First-principles data

Formula & Symmetry & Case & Theory & Remark & Result \\
\hline
intermetallic MnNiAl2(110) surface & No. 123 & 7.9 Å film & GGA-PBEsol & - & density of states within about 0.2 eV of the Fermi level 0.543 states/eV per atom; spin polarisation near the Fermi level -28.09 %; largest spin moment on one atom 2.995 μB \\
wurtzite CSn(11-20) surface & - & 3.5 Å film, hydrogen-capped & GGA-PBEsol & - & ionization potential 5.43 eV \\
ordered InP0.5As0.5 & - & (11-20)-oriented slab, about 10 Å thick ({110} on the underlying cubic axes), with Ga for the outermost In & GGA-PBEsol & - & mean distance to the nearest neighbour 2.599 Å; height between the outermost atoms 7.617 Å; distance from a replaced site to the nearest atom of the rest of the film 2.477 Å \\
C3GeSi3Sn & No. 156 & neutral C-site vacancy (V(C)) (next to 1 Si), 32-atom cell, from the pure elements & GGA-PBE & doubtful & defect formation energy 0.20 eV \\
B6P5As & Cm & C substituting for P (site 4 of 5), 1 in 15 & r²SCAN & doubtful & substitution energy 2.46 eV \\
rubidium calcium hafnium selenide (Rb2CaHfSe4) & No. 12 & (010) slab, 10.1 Å film & LDA & - & electron affinity 3.78 eV \\
sodium silver gold oxide (Na6AgAuO2) & No. 225 & - & BLYP+D3(BJ) & - & bulk modulus 40 GPa \\
ZrS2 & - & sheet, under -0.75% of biaxial strain in its plane & LDA & - & electron affinity 5.58 eV \\